{"compound": "LaBiCu2O2Se2", "space_group": "P4mm", "system": "Mg on La's site, in the growth that favours it most", "method": "r2SCAN with HSE06 band edges", "defect formation energy with E_F halfway between the VBM and CBM [eV]": 0.46}